Sn$_{2}$InSe$_{3}$ (Immm, orthorhombic) was studied in r²SCAN+rVV10, where its ρλ figure of merit along the worst transport axis equals 36.3 ×10⁻¹⁶ Ω m².
BaPdAuIn2 (P4/nmm) was studied in r2SCAN meta-GGA, where its Ba-5d N(E$_{F}$) per eV per Ba atom equals 0.47, its Pd-4d N(E$_{F}$) per eV per Pd atom equals 0.18, its Au-5d N(E$_{F}$) per eV per Au atom equals 0.075, its In-5s N(E$_{F}$) per eV per In atom equals 0.063 and its In-5p N(E$_{F}$) per eV per In atom equals 0.57.
PuK$_{2}$CsI$_{6}$ (R3, rhombohedral) was studied in r²SCAN+rVV10, where its electron DOS effective mass equals 17 m_e, its electron effective density of states (Nc) at room temperature equals 1.8e+21 cm^-3, its E(next same-spin CB) − E(lowest CB) equals 0.00 eV, its opposite-spin CB edge relative to the overall CB minimum equals 1.71 eV, its valence-band density-of-states effective mass equals 17 m_e and its N$_{v}$ at room temperature equals 1.8e+21 cm^-3.
Within r2SCAN meta-GGA, PuBiNa$_{2}$S$_{4}$ (P2/m, monoclinic) is found to have an electron DOS effective mass of 14 m_e, an electron effective density of states (Nc) at room temperature of 1.4e+21 cm^-3, an E(next same-spin CB) − E(lowest CB) of 0.01 eV, a valence-band density-of-states effective mass of 30 m_e, a N$_{v}$ at room temperature of 4.1e+21 cm^-3 and a spacing between the uppermost valence band and the next one of like spin of 0.00 eV.
Within r2SCAN meta-GGA, Ca3Ni2In5 (P4/mbm) is found to have a volume-normalized absorption cross section of a small nanosphere in water (400–700 nm) of 19 μm²/μm³ and a volume-normalized absorption cross section of a small nanosphere in water (700–1350 nm) of 5.1 μm²/μm³.
Within r2SCAN meta-GGA, TiHoSi (P4/nmm, tetragonal) (remark: metallic, and in good metals electrons carry most of the heat) is found to have a Pugh's ratio B/G of 1.59, a longitudinal wave speed c$_{L}$ of 5.20 km/s, a v$_{t}$ of 3.04 km/s, a v$_{m}$ of 3.37 km/s, a Debye temperature of 368 K and a theoretical minimum κ$_{L}$ of 0.84 W m⁻¹ K⁻¹.
ZnPdRhTi (I$\bar{4}$m2, tetragonal) was studied in r2SCAN meta-GGA (remark: metallic, and in good metals electrons carry most of the heat), where its Pugh's ratio B/G equals 2.52, its longitudinal wave speed c$_{L}$ equals 5.57 km/s, its v$_{t}$ equals 2.84 km/s, its v$_{m}$ equals 3.18 km/s, its Debye temperature equals 391 K and its theoretical minimum κ$_{L}$ equals 1.1 W m⁻¹ K⁻¹.
Within r2SCAN meta-GGA, PdK$_{2}$Cl$_{2}$F$_{4}$ (I4/mmm, tetragonal) is found to have an E above hull of 34 meV per atom, a cohesive energy per atom of 3.31 eV atom⁻¹ and a density of 3.25 g/cm^3.
Within r²SCAN+U, RbKMnF4 (I4mm) is found to have an E above hull of 9 meV per atom and a density of 3.54 g/cm^3.
Within r2SCAN meta-GGA, Mo2Fe3B2 (Cmmm) is found to have a Re(ε) at 633 nm of 2.8 and an imaginary part of the dielectric constant at a wavelength of 633 nm of 26.
FeCo4Ir (P4/mmm) was studied in r2SCAN meta-GGA (remark: metallic, and in good metals electrons carry most of the heat), where its Pugh's ratio B/G equals 1.95, its longitudinal wave speed c$_{L}$ equals 5.67 km/s, its v$_{t}$ equals 3.13 km/s, its v$_{m}$ equals 3.49 km/s, its Debye temperature equals 456 K and its theoretical minimum κ$_{L}$ equals 1.3 W m⁻¹ K⁻¹.
Within r2SCAN meta-GGA, MgAg$_{2}$CaF$_{6}$ (P2$_{1}$/c, monoclinic) is found to have an effective electron mass at 5° to the a direction of 0.51 m_e, a m$_{e}$* along b of 0.53 m_e and an electron mass 5° off the ab-plane normal of 0.54 m_e.
PdNi$_{2}$Sc (P4/mmm, tetragonal) was studied in r2SCAN meta-GGA, where its electric field gradient V$_{zz}$ at Sc equals 0.26 ×10²¹ V/m², its EFG asymmetry parameter η at the Sc site equals 0.00, its Sc quadrupolar coupling constant C$_{Q}$ (absolute value) equals 1.39 MHz, its highest-frequency Sc NQR line equals 0.297 MHz, its electric field gradient V$_{zz}$ at Ni equals -1.29 ×10²¹ V/m² and its EFG asymmetry parameter η at the Ni site equals 0.99.
InPd$_{2}$Li (I4/mmm, tetragonal) was studied in r2SCAN meta-GGA, where its average volume per atom equals 15.5 Å^3/atom.
Pd7Bi2SbAs2 (I4/mmm) was studied in r2SCAN meta-GGA, where its occupation n_5s per Sb atom equals 1.6, its centre of gravity of the occupied Sb 5s states with respect to the Fermi energy equals -10.05 eV, its occupation n_5p per Sb atom equals 3.2, its centre of gravity of the occupied Sb 5p states with respect to the Fermi energy equals -4.77 eV, its occupation n_4s per As atom equals 1.7 and its centre of gravity of the occupied As 4s states with respect to the Fermi energy equals -11.65 eV.
Within r²SCAN+rVV10, TiCsS$_{2}$ (Ama2, orthorhombic) is found to have a spacing between the uppermost valence band and the next one of like spin of 0.00 eV.
Within HSE06 hybrid DFT, Rb$_{5}$Br$_{4}$Cl (I4/mmm, tetragonal) is found to have a calculated energy band gap of 5.57 eV.
Within r²SCAN+rVV10, MnMg$_{2}$Te$_{3}$ (Cc, monoclinic) is found to have a mean Bader basin volume V$_{Bader}$ of Mg of 7.6 Å^3, a mean Bader basin volume V$_{Bader}$ of Mn of 17.4 Å^3 and a mean Bader basin volume V$_{Bader}$ of Te of 54.4 Å^3.
Within r²SCAN+U, NaTlCu2F8 (I422) is found to have an absolute local spin moment on Cu including SOC of 0.79 μ_B.
Na2Ru2O7 (C2/m) was studied in r2SCAN meta-GGA, where its spacing between the uppermost valence band and the next one of like spin equals 0.00 eV.
Within r2SCAN meta-GGA, Ca3Zn2Ge4 (C2/m) is found to have a G of 40.6 GPa, an E of 99.2 GPa, a ν of 0.22, a density of 4.72 g/cm^3, a bulk modulus of elasticity of 58.9 GPa and a universal anisotropy index A^U of 0.48.
Ag$_{2}$CeTeO$_{6}$ (R$\bar{3}$, rhombohedral) was studied in r2SCAN meta-GGA, where its electric field gradient V$_{zz}$ at Ag equals 8.35 ×10²¹ V/m², its EFG asymmetry parameter η at the Ag site equals 0.00, its electric field gradient V$_{zz}$ at Ce equals -0.24 ×10²¹ V/m², its EFG asymmetry parameter η at the Ce site equals 0.00, its electric field gradient V$_{zz}$ at Te equals -0.47 ×10²¹ V/m² and its EFG asymmetry parameter η at the Te site equals 0.00.
Mn8Ge2B3 (Pmmn) was studied in r2SCAN meta-GGA, where its mean Bader basin volume V$_{Bader}$ of Mn equals 10.9 Å^3, its mean Bader basin volume V$_{Bader}$ of Ge equals 17.7 Å^3 and its mean Bader basin volume V$_{Bader}$ of B equals 9.1 Å^3.
Within r2SCAN meta-GGA, Ga$_{2}$Au$_{2}$SrBa (P$\bar{3}$m1, trigonal) is found to have a ρλ figure of merit along the worst transport axis of 25.9 ×10⁻¹⁶ Ω m².